With a dielectric-dependent hybrid + SOC, we obtain for Ba0.5Pb0.5TiO3/KNbO3 on Ba0.5Pb0.5TiO3(001) (remark: this method failed a lab check: barrier for electrons) a conduction band offset (KNbO3 relative to Ba0.5Pb0.5TiO3) of -0.384 eV.
Calculations on Al0.5Ga0.5As/In0.5Al0.3125Ga0.1875P on GaAs(001) with HSE06 + SOC yield a conduction band offset (In0.5Al0.3125Ga0.1875P relative to Al0.5Ga0.5As) of -0.140 eV, a valence band offset (Al0.5Ga0.5As relative to In0.5Al0.3125Ga0.1875P) of 0.382 eV, a calculated band gap E_g of Al0.5Ga0.5As of 1.96 eV and a calculated band gap E_g of In0.5Al0.3125Ga0.1875P of 2.20 eV.
With HSE06 + SOC, we obtain for the InGaSb (In content 31.25%)/AlAsSb (Sb content 68.75%) interface on In0.125Al0.875Sb(001) a conduction band offset (AlAs0.3125Sb0.6875 relative to In0.3125Ga0.6875Sb) of 0.407 eV, a valence band offset (In0.3125Ga0.6875Sb relative to AlAs0.3125Sb0.6875) of 0.485 eV, a calculated band gap E_g of In0.3125Ga0.6875Sb of 0.299 eV and a calculated band gap E_g of AlAs0.3125Sb0.6875 of 1.19 eV.
With HSE06 + SOC, we obtain for the In0.375Ga0.625As0.8125Sb0.1875/In0.125Al0.6875Ga0.1875As0.4375Sb0.5625 interface on InP(001) a conduction band offset (In0.125Al0.6875Ga0.1875As0.4375Sb0.5625 relative to In0.375Ga0.625As0.8125Sb0.1875) of 0.918 eV, a valence band offset (In0.375Ga0.625As0.8125Sb0.1875 relative to In0.125Al0.6875Ga0.1875As0.4375Sb0.5625) of 0.0103 eV, a calculated band gap E_g of In0.375Ga0.625As0.8125Sb0.1875 of 0.505 eV and a calculated band gap E_g of In0.125Al0.6875Ga0.1875As0.4375Sb0.5625 of 1.43 eV.